Relaxed structures from a DFT study of interstitial H near the interface of SiO2 on Si(001) (model 2)

They can include metastable forms and reference structures, such as a clean host or a free molecule. Learned potentials proposed many of the starting structures, and made any amorphous part.

A periodic cell (H7O84Si167, net moment 1 μB), relaxed in HSE06:
258
Lattice="12.1738 0 0 0 12.1738 0 0.0833 -0.0539 29.9199" pbc="T T T"
H 12.085 8.17 0.073
Si 9.038 6.955 0.235
Si 7.032 10.758 0.556
Si 4.097 5.258 0.684
O 7.823 7.935 0.691
Si 0.921 0.422 0.847
O 8.583 5.581 0.954
Si 10.043 3.022 1.116
O 3.867 6.805 1.085
Si 11.131 7.761 1.115
H 3.515 1.236 1.157
Si 4.902 1.763 1.241
Si 12.175 4.111 1.242
O 2.031 11.44 1.17
Si 10.903 11.654 1.292
O 2.969 9.108 1.902
Si 7.298 8.855 1.96
Si 6.14 0.058 2.227
Si 1.113 2.351 2.315
Si 8.719 4.601 2.257
Si 4.728 3.765 2.382
Si 3.525 7.662 2.43
Si 9.904 1.161 2.5
Si 12.029 6.079 2.485
Si 10.976 9.661 2.487
Si 2.499 10.571 2.471
Si 5.57 8.017 3.521
Si 6.721 4.281 3.551
Si 9.011 9.201 3.636
Si 4.341 11.505 3.623
Si 7.912 0.673 3.651
Si 2.942 3.016 3.685
Si 1.775 6.688 3.712
Si 10.252 5.472 3.841
Si 0.62 10.23 3.84
Si 11.627 1.829 3.887
Si 6.109 6.137 4.903
Si 3.659 1.173 4.976
Si 7.287 2.488 5.003
Si 4.918 9.725 5.026
Si 8.47 11.007 5.028
Si 2.37 4.848 5.053
Si 9.614 7.364 5.056
Si 0.025 12.118 5.129
Si 10.949 3.669 5.17
Si 1.2 8.437 5.176
Si 4.267 5.489 6.308
Si 1.869 0.578 6.41
Si 5.462 1.839 6.353
Si 9.088 3.047 6.434
Si 7.832 6.715 6.411
Si 11.477 7.899 6.436
Si 3.079 9.103 6.403
Si 6.681 10.371 6.41
Si 10.315 11.553 6.404
Si 0.596 4.285 6.488
Si 6.067 0.021 7.737
Si 4.853 3.669 7.715
Si 3.652 7.279 7.741
Si 9.722 1.206 7.76
Si 1.228 2.411 7.766
Si 8.473 4.885 7.77
Si 12.116 6.101 7.817
Si 7.251 8.541 7.769
Si 10.91 9.742 7.777
Si 2.448 10.931 7.758
Si 7.901 0.591 9.095
Si 11.566 1.795 9.116
Si 3.038 3.052 9.113
Si 6.656 4.257 9.122
Si 1.805 6.73 9.116
Si 5.433 7.926 9.125
Si 9.082 9.131 9.118
Si 0.591 10.35 9.102
Si 4.248 11.586 9.1
Si 10.294 5.471 9.153
Si 7.269 2.391 10.445
Si 3.634 1.211 10.478
Si 10.925 3.615 10.464
Si 2.408 4.89 10.451
Si 6.057 6.106 10.469
Si 9.696 7.328 10.48
Si 1.186 8.552 10.491
Si 4.815 9.771 10.46
Si 8.504 10.959 10.477
Si 12.176 12.149 10.501
Si 5.464 1.783 11.831
Si 9.095 2.957 11.793
Si 0.576 4.276 11.796
Si 4.231 5.495 11.814
Si 7.876 6.732 11.827
Si 11.511 7.953 11.842
Si 2.995 9.206 11.847
Si 6.64 10.394 11.784
Si 1.833 0.586 11.874
Si 10.347 11.517 11.854
Si 1.226 2.466 13.139
Si 4.877 3.64 13.124
Si 8.464 4.816 13.06
Si 12.07 6.095 13.138
Si 3.599 7.352 13.126
Si 7.263 8.621 13.134
Si 9.704 1.143 13.198
Si 6.012 12.13 13.242
Si 10.947 9.734 13.305
Si 2.411 10.961 13.343
Si 10.215 5.428 14.448
Si 1.731 6.769 14.415
Si 5.441 7.979 14.449
Si 11.574 1.843 14.453
Si 3.079 3.04 14.476
Si 6.698 4.245 14.474
Si 7.858 0.522 14.565
Si 9.026 9.222 14.589
Si 4.262 11.507 14.746
Si 0.572 10.385 14.757
Si 2.534 4.982 15.648
Si 6.221 6.185 15.707
Si 9.174 7.149 15.673
Si 7.4 2.444 15.809
Si 10.941 3.638 15.806
Si 12.163 0.188 15.999
Si 3.667 1.292 15.955
Si 1.232 8.442 16.02
Si 4.899 9.573 16.113
Si 8.48 10.999 16.124
O 7.716 6.675 16.303
Si 0.74 4.19 16.872
O 10.196 7.434 16.908
Si 4.185 6.033 16.992
Si 10.11 0.271 17.206
Si 5.587 1.988 17.169
Si 9.336 2.58 17.173
H 0.077 5.916 17.342
Si 11.757 7.366 17.337
Si 3.268 8.248 17.301
Si 1.843 0.803 17.369
Si 6.794 9.961 17.541
O 5.386 3.363 18.016
H 2.226 11.732 18.094
O 6.041 0.86 18.239
Si 1.57 2.864 18.53
O 9.096 3.306 18.645
Si 4.321 4.4 18.651
O 11.634 7.725 18.91
O 3.013 8.502 18.91
O 10.41 10.038 18.911
O 2.982 3.548 18.988
Si 6.029 11.616 19
Si 10.626 11.592 19.311
Si 7.4 8.429 19.387
O 6.402 7.132 19.5
O 8.973 7.976 19.544
Si 10.467 8.596 19.623
O 4.543 11.4 19.612
O 0.604 2.914 19.825
O 12.149 11.83 19.846
O 4.932 4.973 20.03
Si 8.958 3.124 20.249
O 7.049 11.664 20.256
Si 3.012 8.331 20.525
O 8.017 1.861 20.565
Si 5.478 6.374 20.616
H 7.096 9.242 20.583
O 9.654 11.96 20.555
O 2.387 0.055 20.843
O 10.405 2.806 20.878
Si 8.196 0.322 21.012
O 8.316 4.411 20.997
O 4.188 7.297 20.972
O 1.544 7.903 21.049
Si 3.705 11.29 20.983
O 11.082 8.795 21.098
Si 0.81 -0.019 21.204
Si 11.974 2.762 21.203
O 3.307 9.752 21.209
O 0.256 1.354 21.846
Si 0.113 7.967 21.809
O 6.39 5.966 21.898
O 11.73 6.454 21.867
O 4.604 11.723 22.243
O 0.111 3.913 22.267
Si 7.394 4.751 22.298
O 0.66 10.999 22.294
H 8.066 0.159 22.46
O 6.605 3.403 22.739
Si 12.017 5.327 22.97
O 0.223 8.672 23.271
O 8.279 5.192 23.584
Si 0.087 10.256 23.592
O 1.167 5.79 23.744
Si 4.642 0.016 23.782
O 4.999 1.58 23.763
O 10.739 10.762 23.814
O 10.83 5.315 24.047
Si 6.139 2.652 24.095
O 3.195 11.936 24.453
Si 9.445 4.792 24.64
O 5.756 11.407 24.633
O 7.363 1.878 24.831
O 9.589 3.184 24.775
O 8.237 10.63 24.805
O 0.986 10.595 24.897
O 3.244 5.215 25.033
O 5.605 6.369 24.957
O 6.341 8.887 24.974
Si 9.752 11.103 25.047
O 5.509 3.76 25.072
O 9.677 0.544 25.247
Si 1.664 5.408 25.215
Si 6.753 10.394 25.371
Si 8.856 1.923 25.463
Si 4.756 5.104 25.5
Si 2.414 11.028 25.525
O 0.98 3.989 25.636
Si 6.045 7.607 25.893
O 3.304 9.736 25.915
O 9.192 5.471 26.09
O 1.295 6.624 26.222
O 10.337 10.197 26.246
O 2.912 2.477 26.588
O 7.363 7.24 26.747
Si 1.377 2.926 26.797
O 0.455 1.571 26.852
O 4.845 7.916 26.927
O 2.179 11.801 26.92
O 8.768 2.223 27.044
O 6.678 10.55 26.999
O 4.753 5.161 27.114
H 3.619 2.656 27.213
Si 8.27 6.027 27.298
Si 3.732 9.008 27.303
O 12.032 8.515 27.517
Si 1.1 7.44 27.608
Si 11.149 9.889 27.595
Si 0.915 0.25 27.702
O 7.307 4.812 27.79
O 2.433 8.302 27.95
O 12.036 11.215 27.875
O 5.425 2.92 28.105
O 1.139 3.71 28.172
Si 5.771 4.51 28.167
O 5.493 0.292 28.289
O 4.434 10.046 28.34
Si 5.839 10.871 28.375
O 9.294 0.166 28.533
O 9.133 6.598 28.548
Si 8.868 1.726 28.561
O 0.916 6.295 28.754
O 10.023 9.806 28.78
Si 5.852 1.672 29.06
O 1.262 0.76 29.201
O 7.444 1.809 29.311
Si 1.296 4.805 29.324
O 9.85 2.667 29.428
O 5.469 5.131 29.617
Si 9.401 11.103 29.608
O 2.858 4.738 29.793

A periodic cell (H7O84Si167, net moment 1 μB), relaxed in HSE06:
258
Lattice="12.1738 0 0 0 12.1738 0 0.0833 -0.0539 29.9199" pbc="T T T"
H 12.098 8.173 0.069
Si 9.047 6.949 0.223
Si 7.039 10.756 0.555
Si 4.108 5.258 0.685
O 7.835 7.932 0.684
Si 0.933 0.42 0.844
O 8.596 5.578 0.949
Si 10.053 3.017 1.111
O 3.888 6.807 1.086
Si 11.142 7.757 1.106
H 3.528 1.232 1.161
Si 4.915 1.761 1.24
Si 0.013 4.104 1.237
O 2.044 11.438 1.167
Si 10.914 11.651 1.287
O 2.984 9.108 1.901
Si 7.313 8.851 1.954
Si 6.154 0.058 2.227
Si 1.129 2.347 2.313
Si 8.732 4.598 2.252
Si 4.741 3.763 2.381
Si 3.542 7.662 2.43
Si 9.921 1.159 2.499
Si 12.043 6.076 2.477
Si 10.99 9.657 2.48
Si 2.513 10.571 2.468
Si 6.737 4.28 3.547
Si 5.587 8.017 3.519
Si 7.929 0.67 3.649
Si 9.028 9.198 3.63
Si 4.356 11.504 3.622
Si 2.957 3.013 3.686
Si 1.79 6.684 3.708
Si 10.269 5.467 3.835
Si 0.634 10.227 3.837
Si 11.645 1.823 3.887
Si 6.128 6.138 4.899
Si 3.676 1.171 4.978
Si 7.305 2.486 4.999
Si 9.633 7.361 5.049
Si 4.937 9.726 5.026
Si 8.489 11.003 5.024
Si 2.387 4.846 5.051
Si 0.045 12.112 5.132
Si 10.968 3.664 5.165
Si 1.218 8.434 5.173
Si 4.287 5.49 6.303
Si 1.892 0.569 6.417
Si 5.482 1.839 6.352
Si 9.108 3.042 6.429
Si 7.853 6.713 6.406
Si 11.495 7.895 6.433
Si 3.099 9.1 6.403
Si 6.703 10.37 6.408
Si 10.332 11.548 6.404
Si 0.614 4.279 6.487
Si 6.094 0.022 7.737
Si 4.877 3.673 7.708
Si 3.675 7.278 7.74
Si 9.736 1.202 7.76
Si 1.245 2.404 7.766
Si 8.498 4.882 7.761
Si 12.136 6.098 7.814
Si 7.276 8.54 7.764
Si 10.93 9.736 7.776
Si 2.478 10.924 7.77
Si 7.921 0.589 9.106
Si 11.579 1.788 9.116
Si 3.061 3.054 9.102
Si 6.684 4.257 9.114
Si 10.315 5.47 9.15
Si 1.826 6.726 9.111
Si 5.462 7.923 9.12
Si 9.103 9.127 9.119
Si 0.611 10.342 9.103
Si 4.29 11.576 9.109
Si 7.288 2.397 10.45
Si 2.429 4.887 10.444
Si 3.665 1.216 10.463
Si 10.941 3.611 10.459
Si 6.097 6.106 10.46
Si 9.72 7.324 10.482
Si 1.21 8.545 10.491
Si 4.872 9.761 10.476
Si 8.526 10.951 10.485
Si 12.187 12.139 10.501
Si 1.856 0.595 11.84
Si 5.481 1.788 11.835
Si 9.113 2.966 11.799
Si 0.591 4.279 11.787
Si 4.268 5.49 11.787
Si 7.906 6.73 11.839
Si 11.534 7.945 11.846
Si 3.031 9.206 11.829
Si 6.698 10.363 11.833
Si 10.362 11.499 11.869
Si 1.242 2.463 13.115
Si 4.892 3.652 13.127
Si 8.489 4.825 13.078
Si 12.086 6.085 13.142
Si 3.659 7.351 13.089
Si 9.709 1.14 13.189
Si 7.354 8.592 13.211
Si 6.031 12.128 13.237
Si 10.978 9.716 13.327
Si 2.438 10.976 13.297
Si 11.591 1.817 14.421
Si 1.781 6.776 14.354
Si 3.083 3.051 14.463
Si 6.716 4.247 14.483
Si 10.235 5.426 14.479
Si 5.476 7.971 14.451
Si 7.872 0.505 14.567
Si 9.139 9.141 14.719
Si 0.625 10.389 14.72
Si 4.258 11.521 14.718
Si 2.534 5.006 15.626
Si 6.242 6.183 15.73
Si 7.395 2.426 15.811
Si 10.944 3.587 15.785
Si 3.666 1.304 15.933
Si 9.272 7.072 15.897
Si 1.351 8.467 15.902
Si 12.172 0.168 15.962
Si 4.874 9.593 16.066
Si 8.499 10.975 16.125
O 7.716 6.65 16.369
Si 0.604 4.549 16.872
Si 4.183 6.061 16.975
Si 10.132 0.235 17.18
Si 5.564 2.018 17.167
Si 9.327 2.514 17.173
Si 1.783 0.979 17.305
Si 3.273 8.265 17.274
O 12.153 6.005 17.375
Si 6.724 10.024 17.494
Si 10.607 6.419 17.727
O 5.314 3.403 17.976
H 9.89 5.206 18.172
H 2.154 12.058 18.234
O 6.019 0.949 18.296
Si 1.455 3.085 18.456
Si 4.272 4.445 18.638
O 9.018 3.116 18.685
O 3.038 8.543 18.879
O 10.456 10.004 18.87
O 2.903 3.643 18.973
O 10.755 7.409 18.985
Si 6.011 11.666 18.974
Si 10.663 11.564 19.276
O 6.319 7.134 19.494
Si 7.032 8.613 19.462
O 4.542 11.432 19.616
Si 10.17 8.681 19.742
O 0.499 3.018 19.759
O 12.176 11.823 19.826
O 4.89 4.963 20.036
O 8.581 8.51 19.964
O 7.096 11.631 20.175
Si 8.905 3.063 20.3
Si 2.976 8.352 20.488
H 6.292 9.345 20.511
O 9.686 11.937 20.517
Si 5.411 6.371 20.621
O 8.014 1.803 20.745
O 2.4 0.078 20.855
O 10.367 2.852 20.931
O 1.474 7.949 20.938
Si 8.221 0.23 21.023
O 8.229 4.381 20.961
O 4.107 7.282 20.971
Si 3.705 11.297 20.985
O 11.047 8.844 21.08
Si 0.818 0.015 21.185
Si 11.949 2.82 21.176
O 3.279 9.762 21.193
O 0.274 1.411 21.777
Si 0.079 8.005 21.764
O 6.34 5.973 21.894
O 11.711 6.492 21.858
O 0.124 3.958 22.243
O 4.615 11.701 22.248
Si 7.342 4.75 22.281
O 0.644 11.068 22.306
H 8.087 12.096 22.446
O 6.546 3.417 22.747
Si 12.004 5.361 22.957
O 0.239 8.707 23.221
O 8.26 5.187 23.548
Si 0.083 10.281 23.58
O 1.145 5.822 23.748
Si 4.638 0.004 23.785
O 4.981 1.57 23.769
O 10.727 10.761 23.811
O 10.807 5.326 24.021
Si 6.111 2.652 24.102
O 3.188 11.919 24.443
Si 9.423 4.797 24.611
O 5.752 11.405 24.646
O 7.348 1.887 24.826
O 9.573 3.189 24.759
O 8.231 10.619 24.811
O 0.974 10.596 24.896
O 3.229 5.228 25.028
O 5.599 6.359 24.966
O 6.327 8.882 24.974
Si 9.743 11.105 25.045
O 5.48 3.75 25.09
O 9.66 0.547 25.232
Si 1.648 5.421 25.211
Si 6.747 10.386 25.376
Si 8.844 1.929 25.452
Si 4.736 5.102 25.507
Si 2.404 11.025 25.524
O 0.964 4 25.629
Si 6.034 7.604 25.896
O 3.288 9.733 25.924
O 9.167 5.478 26.061
O 1.287 6.631 26.227
O 10.337 10.209 26.247
O 2.907 2.491 26.545
Si 1.375 2.933 26.783
O 7.354 7.247 26.752
O 0.45 1.581 26.855
O 4.833 7.913 26.929
O 2.174 11.813 26.912
O 8.772 2.225 27.036
O 6.677 10.538 27.004
O 4.73 5.16 27.122
H 3.61 2.627 27.184
Si 8.259 6.025 27.285
Si 3.724 9.007 27.311
O 12.029 8.519 27.519
Si 1.095 7.442 27.614
Si 11.148 9.895 27.594
Si 0.913 0.257 27.7
O 7.295 4.809 27.77
O 12.036 11.22 27.876
O 2.428 8.302 27.963
O 5.418 2.914 28.099
O 1.163 3.713 28.164
Si 5.761 4.505 28.16
O 5.497 0.288 28.289
O 4.432 10.045 28.345
Si 5.839 10.867 28.379
O 9.295 0.168 28.527
O 9.132 6.585 28.535
Si 8.871 1.729 28.552
O 0.912 6.292 28.756
O 10.022 9.809 28.779
Si 5.855 1.672 29.056
O 1.27 0.762 29.198
O 7.447 1.815 29.302
Si 1.304 4.804 29.322
O 9.856 2.665 29.423
O 5.476 5.123 29.614
Si 9.404 11.107 29.606
O 2.864 4.746 29.8

A periodic cell (H7O84Si167, charge -1), relaxed in HSE06:
258
Lattice="12.1738 0 0 0 12.1738 0 0.0833 -0.0539 29.9199" pbc="T T T"
H 12.085 8.171 0.084
Si 9.04 6.952 0.243
Si 7.028 10.753 0.564
Si 4.091 5.255 0.696
O 7.824 7.931 0.699
Si 0.924 0.416 0.846
O 8.586 5.577 0.96
Si 10.039 3.019 1.123
O 3.854 6.801 1.096
Si 11.132 7.76 1.127
H 3.516 1.237 1.163
O 2.033 11.437 1.179
Si 4.904 1.762 1.254
Si 12.171 4.11 1.258
Si 10.904 11.65 1.298
O 2.966 9.108 1.913
Si 7.297 8.852 1.97
Si 6.141 0.056 2.238
Si 1.114 2.347 2.32
Si 8.719 4.601 2.268
Si 4.728 3.766 2.393
Si 3.522 7.662 2.443
Si 9.905 1.159 2.507
Si 12.028 6.08 2.499
Si 10.975 9.661 2.499
Si 2.498 10.572 2.484
Si 5.568 8.019 3.532
Si 6.722 4.287 3.563
Si 9.01 9.204 3.647
Si 4.34 11.507 3.634
Si 7.914 0.675 3.66
Si 2.941 3.018 3.696
Si 1.773 6.691 3.729
Si 11.628 1.829 3.895
Si 10.25 5.475 3.853
Si 0.618 10.234 3.853
Si 6.11 6.143 4.918
Si 3.66 1.177 4.988
Si 7.29 2.491 5.012
Si 4.918 9.73 5.038
Si 8.469 11.011 5.04
Si 2.371 4.85 5.067
Si 9.613 7.369 5.069
Si 0.023 12.122 5.145
Si 10.951 3.67 5.179
Si 1.199 8.443 5.192
Si 4.268 5.495 6.322
Si 1.87 0.585 6.423
Si 5.466 1.845 6.364
Si 9.091 3.052 6.445
Si 7.832 6.725 6.428
Si 3.079 9.112 6.418
Si 6.679 10.379 6.423
Si 10.31 11.56 6.421
Si 0.596 4.289 6.502
Si 11.475 7.908 6.452
Si 4.858 3.674 7.727
Si 6.07 0.03 7.754
Si 9.716 1.214 7.78
Si 1.226 2.415 7.781
Si 8.476 4.892 7.78
Si 12.117 6.109 7.829
Si 3.655 7.289 7.755
Si 7.253 8.555 7.786
Si 10.908 9.751 7.796
Si 2.45 10.942 7.775
Si 7.896 0.606 9.124
Si 11.563 1.801 9.134
Si 3.042 3.057 9.123
Si 6.66 4.267 9.134
Si 1.806 6.742 9.127
Si 5.436 7.937 9.14
Si 9.08 9.148 9.142
Si 0.59 10.365 9.118
Si 4.252 11.598 9.118
Si 10.294 5.485 9.166
Si 12.173 -0.015 10.528
Si 3.628 1.219 10.501
Si 7.257 2.409 10.475
Si 10.921 3.625 10.472
Si 2.417 4.899 10.452
Si 6.073 6.118 10.479
Si 9.695 7.341 10.496
Si 1.188 8.569 10.501
Si 4.824 9.785 10.478
Si 8.512 10.98 10.511
Si 9.088 2.984 11.81
Si 0.579 4.294 11.786
Si 4.242 5.512 11.812
Si 11.513 7.97 11.847
Si 6.647 10.408 11.812
Si 1.829 0.59 11.904
Si 5.442 1.811 11.867
Si 7.885 6.731 11.853
Si 3 9.221 11.855
Si 10.354 11.535 11.904
Si 1.218 2.488 13.143
Si 8.498 4.833 13.106
Si 12.078 6.107 13.123
Si 3.614 7.364 13.118
Si 9.706 1.188 13.227
Si 4.847 3.677 13.164
Si 7.285 8.631 13.156
Si 6.004 -0.023 13.261
Si 10.957 9.736 13.344
Si 2.403 10.953 13.373
Si 1.745 6.807 14.393
Si 5.446 8.001 14.44
Si 11.578 1.895 14.485
Si 3.034 3.1 14.514
Si 6.7 4.259 14.481
Si 10.263 5.485 14.504
Si 7.851 0.551 14.579
Si 9.038 9.216 14.634
Si 0.589 10.343 14.815
Si 4.255 11.521 14.767
H 11.681 6.387 15.65
Si 2.424 5.034 15.711
Si 6.193 6.197 15.697
Si 7.39 2.461 15.836
Si 9.151 7.146 15.751
Si 3.649 1.33 15.947
Si 10.988 3.699 15.871
Si 12.165 0.2 15.98
Si 1.222 8.373 16.082
Si 4.919 9.586 16.12
Si 8.485 11.02 16.115
O 7.662 6.692 16.327
Si 4.163 6.065 16.966
O 10.125 7.343 17.028
Si 0.526 4.766 17.104
Si 10.122 0.266 17.187
Si 5.561 2.001 17.18
Si 9.355 2.584 17.167
Si 11.767 6.982 17.166
Si 1.763 1.055 17.325
Si 3.277 8.279 17.298
Si 6.819 9.974 17.538
O 5.344 3.367 18.033
H 2.13 -0.027 18.272
O 5.991 0.862 18.253
Si 1.47 3.17 18.497
Si 4.321 4.465 18.636
O 9.105 3.268 18.662
O 10.633 9.918 18.721
O 11.703 7.447 18.79
O 3.072 8.524 18.921
O 2.941 3.696 18.992
Si 5.999 11.607 18.994
Si 10.668 11.461 19.22
Si 7.492 8.438 19.369
Si 10.611 8.452 19.42
O 6.485 7.148 19.509
O 9.053 7.978 19.484
O 4.51 11.358 19.594
O 12.139 11.815 19.835
O 0.632 2.971 19.872
O 4.979 5.009 20.01
Si 8.983 3.068 20.259
O 6.972 11.66 20.287
O 9.607 11.716 20.427
Si 3.06 8.319 20.525
O 8.113 1.759 20.58
Si 5.543 6.395 20.605
H 7.218 9.252 20.571
O 2.379 0.039 20.847
O 10.429 2.813 20.908
O 11.2 8.726 20.913
Si 8.233 0.199 20.973
O 8.301 4.337 21.004
O 4.271 7.331 20.98
Si 3.692 11.272 20.977
O 1.621 7.812 21.055
Si 0.799 -0.033 21.184
Si 11.996 2.767 21.229
O 3.289 9.741 21.242
Si 0.151 7.911 21.73
O 0.261 1.339 21.837
O 6.428 5.955 21.9
O 11.75 6.406 21.851
O 4.598 11.728 22.231
O 0.121 3.874 22.348
Si 7.393 4.714 22.296
O 0.639 10.992 22.281
H 8.179 0.02 22.425
O 6.576 3.383 22.744
Si 12.021 5.314 22.988
O 0.194 8.639 23.193
O 8.278 5.141 23.591
Si 0.074 10.211 23.552
Si 4.63 -0.005 23.774
O 4.987 1.561 23.798
O 1.163 5.795 23.771
O 10.729 10.721 23.811
Si 6.134 2.633 24.104
O 10.826 5.325 24.062
O 3.183 11.9 24.439
Si 9.45 4.772 24.646
O 5.744 11.382 24.625
O 7.374 1.867 24.827
O 9.614 3.165 24.792
O 8.23 10.617 24.812
O 0.981 10.525 24.865
O 3.246 5.192 25.047
O 5.603 6.355 24.968
O 6.339 8.871 24.986
Si 9.751 11.079 25.043
O 5.516 3.742 25.093
O 9.683 0.521 25.246
Si 1.667 5.399 25.231
Si 6.745 10.383 25.372
Si 8.866 1.904 25.462
Si 4.76 5.087 25.509
Si 2.395 10.988 25.501
O 0.984 3.981 25.658
Si 6.042 7.593 25.904
O 3.297 9.711 25.916
O 9.184 5.45 26.098
O 1.308 6.612 26.246
O 10.331 10.179 26.251
O 2.899 2.447 26.637
Si 1.368 2.916 26.82
O 7.36 7.224 26.759
O 0.443 1.563 26.863
O 4.845 7.906 26.941
O 2.147 11.772 26.89
O 8.77 2.202 27.045
O 6.669 10.549 27
O 4.754 5.154 27.125
H 3.616 2.674 27.234
Si 8.27 6.013 27.307
Si 3.729 8.999 27.309
O 12.03 8.505 27.528
Si 1.101 7.434 27.625
Si 11.14 9.877 27.601
Si 0.908 0.233 27.698
O 7.308 4.801 27.809
O 12.021 11.207 27.883
O 2.432 8.299 27.968
O 5.418 2.918 28.121
O 1.117 3.704 28.192
Si 5.769 4.506 28.182
O 5.487 0.29 28.298
O 4.428 10.045 28.341
Si 5.835 10.869 28.379
O 9.292 0.158 28.543
Si 8.867 1.718 28.565
O 9.134 6.591 28.554
O 0.913 6.292 28.773
O 10.014 9.796 28.787
Si 5.848 1.668 29.072
O 1.273 0.737 29.196
O 7.441 1.805 29.313
Si 1.29 4.8 29.342
O 9.846 2.663 29.434
O 5.465 5.134 29.628
Si 9.399 11.094 29.618
O 2.857 4.731 29.798
